{"compound": "Sc4Al3N7", "space_group": "R-3m", "system": "+2% biaxial strain in the (0001) plane, other dimensions held", "method": "DFT-r2SCAN", "reciprocal of the direction-averaged inverse hole effective mass [m_0]": 0.450, "energy difference ΔE with respect to the unstrained lattice [meV per atom]": 13.98, "average in-plane stress (tensile positive) [GPa]": 11.04}
{"compound": "Zr2TiPb3O9", "space_group": "Cmmm", "system": "at 12 GPa", "method": "DFT-r2SCAN", "remark": "doubtful", "reciprocal of the direction-averaged inverse hole effective mass [m_0]": 0.473}
{"compound": "magnesium dichloride", "system": "freestanding sheet", "method": "DFT-PBE", "reciprocal of the direction-averaged inverse hole effective mass [m_0]": 1.015, "mean in-plane stiffness (2D Young's modulus) [N/m]": 36.44}
{"compound": "NaLuH2F2", "space_group": "R3m", "method": "PBE+D3(BJ)", "remark": "doubtful", "reciprocal of the direction-averaged inverse hole effective mass [m_0]": 4.445}